Computed values

| Formula | Space group | Theory | Bandgap of the input band structure (HSE06 with SOC) [eV] |
|---|---|---|---|
| Mg₂Ge₂As₃P | C2 | r2SCAN's bands fitted to HSE06's (with spin-orbit coupling) | 1.77 |